Ba4Hf3O10 [I4/mmm], at 4 GPa; DFT-r2SCAN; lowest q = 0 optical phonon frequency ν_opt (minus sign if imaginary): 52.33 1/cm; average electronic part of the relative permittivity: 4.229; directionally averaged long-wavelength refractive index: 2.057; birefringence Δn (n_e − n_o): 0.011
SnSi7 [Cm], +1.6% biaxial strain in the (001) plane, other dimensions held; DFT-r2SCAN; lowest q = 0 optical phonon frequency ν_opt (minus sign if imaginary): 81.73 1/cm
Ti3Cu [Pm-3n], on the lattice of Ti3Au; HISS+SOC; lowest q = 0 optical phonon frequency ν_opt (minus sign if imaginary): 123.5 1/cm
ZrTi2N3 [R32]; DFT-PBEsol; lowest q = 0 optical phonon frequency ν_opt (minus sign if imaginary): 173.9 1/cm; phonon contribution to the basal-plane electrical resistivity at 300 K: 28.75 μΩ cm; phonon-limited electrical resistivity ρ_c at 300 K: 11.04 μΩ cm; electron-phonon coupling constant λ: 0.363; electronic mean free path ℓ at 300 K: 7.688 nm
zinc blende ZnO, +1.2% uniaxial strain along [001]; DFT-r2SCAN; lowest q = 0 optical phonon frequency ν_opt (minus sign if imaginary): 386.0 1/cm
Na2CdSTe [P3m1], +1.12% shear strain between [1-100] and [0001]; DFT-HSE06; lowest q = 0 optical phonon frequency ν_opt (minus sign if imaginary): 73.21 1/cm
ZrTi2Al4 [I4/mmm]; DFT-HSE06; lowest q = 0 optical phonon frequency ν_opt (minus sign if imaginary): 130.0 1/cm
SrPbP [P4/nmm]; DFT-PBEsol; lowest q = 0 optical phonon frequency ν_opt (minus sign if imaginary): 39.13 1/cm
ZnScAlSe3Te [P1]; DFT-r2SCAN; lowest q = 0 optical phonon frequency ν_opt (minus sign if imaginary): 63.86 1/cm; average electronic part of the relative permittivity: 6.287; directionally averaged long-wavelength refractive index: 2.507
TiV2SiC4 [P3m1]; DFT-HSE06; lowest q = 0 optical phonon frequency ν_opt (minus sign if imaginary): 88.23 1/cm
D022 TaAl3 [I4/mmm], +2% biaxial strain in the (001) plane; BEEF-vdW; lowest q = 0 optical phonon frequency ν_opt (minus sign if imaginary): 154.0 1/cm
MgRh5 [P-62m]; PET-OMat-S (machine-learned potential); lowest q = 0 optical phonon frequency ν_opt (minus sign if imaginary): 139.4 1/cm
Mg2YPd2 [I4/mmm], on the lattice of Mg2YNi2; DFT-r2SCAN; lowest q = 0 optical phonon frequency ν_opt (minus sign if imaginary): 105.5 1/cm
PbRuTeO6 [P312], +1% biaxial strain in the (0001) plane; DFT-HSE06; lowest q = 0 optical phonon frequency ν_opt (minus sign if imaginary): 65.60 1/cm
SiO2 [I41/amd], on the lattice of GeO2; DFT-r2SCAN (remark: doubtful: two programs disagree under PBEsol); lowest q = 0 optical phonon frequency ν_opt (minus sign if imaginary): 210.6 1/cm
RuPd5 [P-62m]; DFT-r2SCAN; lowest q = 0 optical phonon frequency ν_opt (minus sign if imaginary): 90.55 1/cm